First-principles data

* H-transfer step from adsorbed CH3C(C)CH to the Ru(10-15) surface, CH3C(C)CH* → CH2C(C)CH* + H*: harmonic transition-state theory on rev-vdW-DF2 (remark: this method missed its lab check on barriers) 200 °C forward rate constant, log10(k/s⁻¹) 5.4, 300 °C forward rate constant, log10(k/s⁻¹) 6.6, 400 °C forward rate constant, log10(k/s⁻¹) 7.5, log₁₀(k_−1/s⁻¹), reverse step, per site with θ = 1 for each reacting adsorbate, T = 300 °C 8.2
* the reaction AlI2* → AlI* + I* on Mo(321): harmonic transition-state theory on r2SCAN+rVV10//rev-vdW-DF2 (remark: the same calculation in rev-vdW-DF2 missed its lab check on barriers; a bond is so stretched that an adsorbate may be little more than its pieces; no saddle, as the path falls straight to the products) 200 °C forward rate constant, log10(k/s⁻¹) 12.0, 300 °C forward rate constant, log10(k/s⁻¹) 12.0, 400 °C forward rate constant, log10(k/s⁻¹) 12.0